DFT results

compound; space group; system; functional; remark; result
m-hafnium(IV) oxide; -; hafnium-site yttrium, each chemical potential set to the energy per atom of the pure element; hybrid DFT (HSE06); "a hybrid suits this metal reservoir poorly; not checked against measurements"; "formation energy with Fermi level in mid gap 0.85 eV; most stable charge with Fermi level in mid gap -1 e; formation energy with Fermi level at valence band top (charge +1) 2.10 eV; formation energy with Fermi level at valence band top (charge -1) 3.69 eV"
elemental silicon (Si); Fd-3m; Rh substituting for Si at the 90° Shockley partial, Burgers vector 1/6⟨112⟩, line along ⟨110⟩, glide plane (111), core structure: glide set, with the double-period reconstruction, one defect per 15.4 Å of line; DFT (r2SCAN); not checked against measurements; "transition level above the bulk valence band (0/-1, at the core) 0.14 eV; transition level above the bulk valence band (+1/0, in the bulk) 0.43 eV; transition level above the bulk valence band (0/-1, in the bulk) 0.72 eV"
Pt; Fm-3m; F trapped at a vacancy, vacancies in equilibrium, under 1 bar each of HF and H2, if no compound forms; r2SCAN+rVV10 on rescaled r2SCAN geometries; "not checked against measurements; run without spin, though r2SCAN would give the crystal moments"; "log10 of the solubility in F atoms per host atom (100 °C) -44.1; log10 of the solubility in F atoms per host atom (400 °C) -26.0; log10 of the solubility in F atoms per host atom (800 °C) -17.5"
4H-carborundum; -; interstitial iron, 4H polytype, +2 charge state, defect concentration 1×10²⁰ cm⁻³, free-carrier scattering neglected, RTA at 300 K; HSE06 (partly with r2SCAN force constants) + T-matrix and Boltzmann transport; "the same calculation in r2SCAN missed its lab check on dopants that give free carriers; the defect's scattering is probably a little low"; "phonon frequency (below which 50% of the heat is carried) 3.2 THz; phonon mean free path (below which 50% of the heat is carried) 1100 nm"
germanium dangling bond back-bonded to three germanium atoms near the interface of SiO2 with Ge(001); -; 0.7 Å into the Ge from interface 1, total charge +1, reaction: Ge-H + H on an anion → bare Ge + H2; r2SCAN + transition-state theory with a kT/h prefactor; "one path at one site in one model; the reactants have a lower arrangement; not checked against measurements"; "log10 of the zero-point-corrected forward rate per second (at 125 °C) 8.3; log10 of the zero-point-corrected forward rate per second (at 400 °C) 10.4"
Ta2Be17; R-3m; r²SCAN geometry; LAK + Boltzmann transport with a constant mean free path; the same calculation in r2SCAN missed its lab check; "apparent carrier density from the size of the mean Hall coefficient at 295 K 2.13 ×10²² cm⁻³; Hall mobility at 295 K per nm of mean free path 1.87 cm²/(V s)"
(0001) face of bare cobalt; -; ordered monolayer of the phosphonic acid C11H23O3P (R-PO(OH)2 → RPO3H* + ½ H2, R = undec-10-enyl), coverage 4.76 molecules nm⁻², 1 per surface cell; rev-vdW-DF2; this kind of calculation missed its lab check; monolayer thickness (from the uncoated surface's top atom to the molecules', not counting H) 16.2 Å
RbTe2O6; Fd-3m; r²SCAN geometry; DFT-PBEsol; -; product ρλ of resistivity and mean free path (constant mean free path) 140 ×10⁻¹⁶ Ω m²
elementary step COH* + * → CO* + H* on Mo5Si3(110) with Si termination; -; -; optB88-vdW//rev-vdW-DF2; the same calculation in rev-vdW-DF2 missed its lab check; activation barrier from the adsorbed reactant 1.05 eV
gaseous CoHCl; -; name: chlorohydridocobalt; B2GP-PLYP-D3(BJ)//ωB97X-D3(BJ); not checked against measurements; "vertical ionization energy 10.82 eV; adiabatic ionization energy (the cation is rearranged) 8.31 eV; vertical electron affinity 2.23 eV; adiabatic electron affinity 2.23 eV; anion vertical detachment energy 2.26 eV"
gas-phase ligand-exchange reaction SiHCl3 + TiCl4 → SiCl4 + TiHCl3; -; -; PBE0-D3(BJ)//ωB97X-D3(BJ); not checked against measurements; activation enthalpy at 298 K (from separated reactants, singlet path) 111.8 kJ/mol
bare beta-Si3N4(0001); -; reaction Hf(NMe2)4 → Hf(NMe2)3* + NMe2* (dissociative adsorption), in-plane supercell area 1.50 nm²; rev-vdW-DF2//r2SCAN+rVV10; "not checked against measurements; other bonds change too"; reaction energy (from the separated reactants to the product) -5.44 eV
Ru(0001) surface with a 1/4 ML p(2×2) oxygen adlayer in hcp hollow sites; -; Cl atom (bonded to 3 Ru of the surface) of reacted WOCl4 (split into Cl3OW (on O and Ru) and Cl (on Ru)), at a coverage of 0.99/nm²; r2SCAN ΔSCF on r2SCAN+rVV10 geometries; "not checked against measurements; other products may be lower"; "core-level Cl 2p3/2 binding-energy shift (relative to Cl bonded to W in gaseous WOCl4, after adding the adsorbate-free surface's work function) -2.38 eV; initial-state part of the Cl 2p3/2 shift (relative to Cl bonded to W in gaseous WOCl4, after adding the adsorbate-free surface's work function) 0.44 eV; final-state (screening) part of the Cl 2p3/2 shift (relative to Cl bonded to W in gaseous WOCl4, after adding the adsorbate-free surface's work function) -2.82 eV"
ruthenium cluster (n = 6) on a monolayer MoS2 support; -; putative global minimum, unreacted with the surface; r2SCAN+rVV10; "this method missed its lab check; rests on an intact structure that is metastable against reacting with the surface; its magnetic state differs between methods"; energy to split into adsorbed clusters of 4 and 2 atoms 2.65 eV
Mg at the Σ5 (310)[001] symmetric tilt grain boundary in fcc Al; -; one solute atom per 1.01 nm²; RPBE; the same calculation in r2SCAN missed its lab check; segregation energy from a substitutional site in bulk Al (negative if bound) (most stable site) -0.49 eV
surface vacancy defect (V_W) on BCC tungsten (111); -; ideal truncation of the bulk crystal; DFT-PBEsol; "not checked against measurements; this ideal face wouldn't be stable in equilibrium"; formation energy (against the bulk) 0.80 eV
HBr adsorbed on Si/Ti-terminated C54-TiSi2(131) (axes a < b < c); -; -; optB88-vdW//rev-vdW-DF2; "the same calculation in rev-vdW-DF2 missed its lab check on binding energies; some starts fell apart, so it may be short-lived"; "harmonic free energy of adsorption at 10 Pa (200 °C) 0.80 eV; harmonic free energy of adsorption at 10 Pa (300 °C) 1.00 eV; harmonic free energy of adsorption at 10 Pa (400 °C) 1.21 eV"
cobalt disilicide (CoSi2); -; (221)-oriented surface, structure: fluorite (C1), reconstruction: none, vicinal to: (111), terrace termination: full Si-Co-Si layer, edge termination: second lowest in PBEsol energy at mid-range μ, least coordinated atom: Si (CN 4), Si surplus over bulk and terraces: 1 per period; r2SCAN+rVV10 on rescaled PBEsol geometries; not checked against measurements; work function 5.28 eV
*CH2NH → *CHNH + *H on the Al/Ni-terminated NiAl(110) facet; -; -; RPBE//rev-vdW-DF2; -; "activation barrier from the adsorbed reactant 0.58 eV; energy of the transition state relative to the gas-phase reactant 0.21 eV"
amorphous SiO2 with 4.1 OH per 100 Å² of surface; -; "reaction [C4H12NSi]* + Ru(dmbd)(CO)3 → [C4H12NSi]Ru(dmbd)(CO)2* + CO (Ru(dmbd)(CO)3 = tricarbonyl(2,3-dimethylbutadiene)ruthenium) at a full inhibitor layer of bis(dimethylamino)dimethylsilane (bound by SiMe2(NMe2)2 + H* → SiC4H12N* + C2H7N; 2.1 per nm²), less one molecule per cell,, in-plane cell area 1.45 nm²"; ωB97M-V//r2SCAN+rVV10; "not checked against measurements; a higher saddle may lie on the way; an unconfirmed saddle; one patch of a glass that a learned potential made; the reference layer relaxed to a lower form; the slab has a lower form"; "transition-state energy (relative to the separated reactants) 1.19 eV; activation barrier (from the adsorbed state) 1.95 eV"
reactant complex of the gas-phase reaction Mo(MeCp)(CO)(NO) + cyclo[NHSiH2NHSiH2] → MoH(cyclo[NSiH2NHSiH2])(MeCp)(CO)(NO); -; "singlet; second reactant: a molecular model of a silazane ring of two Si; surface modeled: silicon nitride"; r2SCAN-D4//ωB97X-D3(BJ); "not checked against measurements; a structure keeps a stray imaginary mode"; enthalpy at 298 K relative to the separated reactants -174.2 kJ/mol
P21/c-phase ZrO2 with 3.12% of cation sites Gd, 3.12% of cation sites Ga and 1.56% of O sites vacant to compensate charge; -; σ = 0, single SQS configuration, Zr30GdGaO63; r2SCAN+rVV10; -; "mean Bader charge of Gd 2.19 e; mean Bader charge of Zr 2.68 e; mean Bader charge of Ga 1.99 e; mean Bader charge of O -1.34 e"
the aqueous cleavage of the Ge-Si bond of Ge(SiH3)(OH)2-SiH3 (a cluster model of SiGe) by F⁻; -; 4 further explicit waters, etchant at 1 mol/L, associative path; PBE0-D3(BJ)/SMD//B3LYP-D4; this method missed its lab check; "Gibbs energy of the reactant complex relative to the separated reactants (25 °C) 15.1 kJ/mol; Gibbs energy of the first transition state relative to the separated reactants (Ge-F forms, 25 °C) 39.2 kJ/mol; Gibbs energy of the first intermediate relative to the separated reactants (adduct, 25 °C) 32.6 kJ/mol; Gibbs energy of the second transition state relative to the separated reactants (Ge-Si breaks, 25 °C) 118.3 kJ/mol; Gibbs energy of the second intermediate relative to the separated reactants (with the bond broken and a new group on the center, 25 °C) 114.0 kJ/mol; Gibbs energy of the third transition state relative to the separated reactants (2 H transfers, 25 °C) 127.7 kJ/mol"
gas-phase dissociative ionization e⁻ + SnCl2(NHMe2) → SnCl2⁺ + HNMe2 + 2 e⁻; -; -; ωB97M-V//ωB97X-D3(BJ); not checked against measurements; thermochemical threshold energy at 0 K 11.10 eV
adsorbed CCHCHC(O)CHC on Rh(111); -; -; RPBE//rev-vdW-DF2; the same calculation in rev-vdW-DF2 missed its lab check; formation energy (against CH4(g), H2O(g) and H2(g)) 9.24 eV
isolated neutral K–Mn atom pair; -; energy: CM frame, scattering: classical, potential: repulsive part, state: lowest found; scalar-relativistic PBE0; not checked against measurements; "momentum-transfer cross section (at 100 eV) 3.18 Å²; momentum-transfer cross section (at 300 eV) 1.83 Å²; momentum-transfer cross section (at 1000 eV) 0.960 Å²; momentum-transfer cross section (at 3000 eV) 0.453 Å²"
MgCl2(s); R-3m; etch reaction MgCl2(s) + N2H4(g) → MgCl2(N2H4)(g); rev-vdW-DF2//r2SCAN+rVV10; only r2SCAN+rVV10 has a lab check's verdict; overall reaction energy per atom removed 1.14 eV
CH2C(C)CH adsorbed on the Si-terminated (112) surface of tetragonal MoSi2; -; -; rev-vdW-DF2; "this method missed its lab check; the surface itself rearranges"; formation energy (against CH4(g) and H2(g)) 4.13 eV
gaseous [InCl3]2; -; name: indium trichloride dimer; binary-encounter-Bethe (BEB) theory on Hartree-Fock orbitals with an ωB97M-V threshold; not checked against measurements; "total electron-impact ionization cross section at 100 eV 23.1 Å²; total electron-impact ionization cross section at 200 eV 18.6 Å²; total electron-impact ionization cross section at 500 eV 11.1 Å²; total electron-impact ionization cross section at 1000 eV 6.84 Å²"
clean (100)-oriented TiN surface; -; "RuO4 adsorbed on a full inhibitor layer of ethanol (bound by EtOH → C2H5O* + ½ H2; 6.7 per nm²), in-plane cell area 1.78 nm²"; rev-vdW-DF2//r2SCAN+rVV10; "not checked against measurements; its electronic state is in doubt; the adsorbed precursor is ionized, so this holds only at about one per cell"; molecular adsorption energy (negative if bound) -0.93 eV
gas-phase dissociative ionization e⁻ + LaCl2(OiPr) → LaCl2⁺ + OiPr + 2 e⁻; -; -; PBE0-D3(BJ)//ωB97X-D3(BJ); not checked against measurements; thermochemical threshold energy at 0 K 10.80 eV
third transition state in the aqueous cleavage of the Si-Si bond of Si(SiH3)(CH3)(OH)-SiH3 (a cluster model of silicon with carbon) by HF2⁻; -; "3 further explicit waters, etchant at 1 mol/L, associative path; at this point: 3 H transfers"; ωB97M-V/SMD//B3LYP-D4; -; "intrinsic atomic orbital charge on the central Si 1.44 e; intrinsic atomic orbital charge on the leaving Si -0.06 e"